formula, symmetry, method, real part of the dielectric function at 633 nm, imaginary part of the dielectric function at 633 nm
SrNi2Cu4, I4/mmm, DFT (r2SCAN), -4.6, 20
Pd2CuGa, P4/mmm, DFT (r2SCAN), -7.2, 19
orthorhombic CaPtAl2, Cmcm, DFT (r2SCAN), -4.1, 10
Zn5GaAl6, P2/m, DFT (r2SCAN), -24, 36
tetragonal Ni5AsSe2, I4/mmm, r2SCAN+rVV10, -9.2, 20
orthorhombic MoIrP, Pnma, DFT (r2SCAN), 12, 30
ThNi, Pnma, DFT (r2SCAN), -6.1, 24
SrPdPtSn2, I-4m2, DFT (r2SCAN), -4.6, 8.4
orthorhombic Ti3Ir4Al, Pmma, DFT (r2SCAN), 13, 24
La2MgIr4Sb3, P-4m2, DFT (r2SCAN), 5.5, 17
TaCoRuGa, F-43m, DFT (r2SCAN), 16, 16
tetragonal Y2RhAgC, P4/mmm, DFT (r2SCAN), 2.0, 13
tetragonal TaGeAs, P4/nmm, DFT (r2SCAN), 19, 17
rhombohedral Sc4MgRu2Ga, R-3m, DFT (r2SCAN), 8.9, 17
cubic TbB12 (terbium dodecaboride), Fm-3m, DFT (r2SCAN), 7.9, 5.7
Sc3Au4Ga2, C2/m, DFT (r2SCAN), -0.55, 14
YHfGa3, Cmcm, DFT (r2SCAN), 2.2, 16
ReB2-type ruthenium diboride, P63/mmc, DFT (r2SCAN), 11, 21
cubic NiAlAs, F-43m, DFT (r2SCAN), 13, 15
tetragonal V3MoRu2, P4/mmm, DFT (r2SCAN), 5.7, 35
monoclinic Sc2Rh2In3, C2/m, DFT (r2SCAN), 2.6, 15
orthorhombic Y3Mg4Au4, Immm, DFT (r2SCAN), -8.5, 15
HfPd9Sn2, P4/mmm, DFT (r2SCAN), -0.78, 30
tetragonal Mn2CuAl3, P4/mmm, DFT (r2SCAN), -1.9, 21